1. Cd₂Si₂AsN₃ (C2, no. 5): HISS (remark: doubtful: it includes the strain energy of another functional's geometry) mixing energy relative to CdSiAs₂ and CdSiN₂ in the I4̄2d structure 151.8 meV/atom